bare Ru(0001), surface Ru atom (bonded to 9 Ru, and to Cl of the adsorbate; level with the adsorbate-free surface's top heavy atom; one of 9 alike) beside the adsorbed product of the step MoCl3* → MoCl2* + Cl* (earlier: MoCl5 dissociates at its bond to Cl, then the fragment gives Cl to the face), coverage 0.99 per nm²; r2SCAN on r2SCAN+rVV10 geometries (remark: the product may have lower forms); ground-state QTAIM charge of Ru 0.11 e; Q_Bader of Ru (final state, incl. core-hole charge) -0.18 e; peak-to-peak variation of the initial-state ruthenium 3d5/2 shift among like atoms 0.10 eV
clean (110) surface of RuAl, surface Ru atom (bonded to 6 Al and 4 Ru, and to Al of the adsorbate; level with the adsorbate-free surface's top heavy atom) beside reacted AlMe2Cl (split into C2H6Al (on Ru) and Cl (on Al and Ru)), adsorption density 1.00 nm⁻²; r2SCAN on r2SCAN+rVV10 geometries (remark: other products may be lower); ground-state QTAIM charge of Ru -2.23 e; Q_Bader of Ru (final state, incl. core-hole charge) -1.96 e